{"compound": "Co3Ni5Si8", "space_group": "Pm", "system": "+2% uniaxial strain along [001], other dimensions held", "method": "GFN1-xTB (tight binding)", "energy relative to the unstrained cell [meV/atom]": 2.658, "uniaxial stress, positive in tension [GPa]": 3.062}
{"compound": "FeMnO2", "space_group": "I41/amd", "method": "DFT-PBE", "remark": "doubtful", "formation energy [eV per atom]": -0.97}
{"compound": "MoSSe", "space_group": "P-6m2", "method": "SevenNet-0+D3(BJ) (machine-learned potential)", "lowest optical phonon at the zone centre (negative if imaginary) [cm⁻¹]": 20.20}
{"compound": "DyHf2Zr", "space_group": "Pmm2", "method": "DFT-PBEsol", "longest distance from Dy to its first shell of neighbours [Å]": 3.257}
{"compound": "TaMoSe4", "space_group": "P-6m2", "method": "DFT-r2SCAN", "density of states within about 0.2 eV of the Fermi level [states/eV per atom]": 0.409}
{"compound": "Al3InP4", "space_group": "Amm2", "system": "ε = +2.25% along [100], all other strain components zero", "method": "GFN1-xTB (tight binding)", "energy relative to the unstrained cell [meV/atom]": 4.071, "uniaxial stress, positive in tension [GPa]": 2.479}
{"compound": "CrGeMnP", "space_group": "Cm", "system": "-1% axial strain in the [100] direction", "method": "DFT-PBEsol", "remark": "doubtful", "longest distance from Mn to its first shell of neighbours [Å]": 2.483, "mean transverse strain [%]": 0.237}
{"compound": "dimanganese arsenide (Mn2As)", "space_group": "P4/nmm", "method": "DFT-PBEsol", "density of states within about 0.2 eV of the Fermi level [states/eV per atom]": 0.622, "spin polarisation near the Fermi level [%]": -25.66, "largest spin moment on one atom [μB]": 2.825, "lab value": "ordered moment = 3.5 μB (tetragonal, for Mn, 290 K, Mn II site)"}
{"compound": "LaLuO3", "space_group": "P3m1", "system": "+1.5% uniaxial strain along [11-20], other dimensions held", "method": "PET-OMat-S (machine-learned potential)", "energy relative to the unstrained cell [meV/atom]": 2.021, "uniaxial stress, positive in tension [GPa]": 2.935}
{"compound": "NbZrTi2O8", "space_group": "Imm2", "method": "DFT-PBEsol", "net magnetic moment [μB per atom]": 0.06}
{"compound": "CdSe2Zn", "space_group": "P3m1", "system": "(0001) biaxial strain, ε = +2.4%", "method": "MACE-MPA-0 (machine-learned potential)", "volume [Å³ per atom]": 27.7}
{"compound": "Al2BInP4", "space_group": "P3m1", "system": "+0.75% axial strain in the [0001] direction", "method": "DFT-r2SCAN", "lattice constant a [Å]": 3.767, "lattice constant c [Å]": 12.78, "density [g/cm³]": 3.209, "mean distance to the nearest neighbour [Å]": 2.259, "shortest distance from Al to its first shell of neighbours [Å]": 2.336, "longest distance from Al to its first shell of neighbours [Å]": 2.392}